First-principles data

zinc-blende CdTe (F-43m), +3% biaxial strain in the (111) plane, other dimensions held by bond-order (force field) => lowest zone-centre optic mode frequency (negative when imaginary) 171.1 cm-1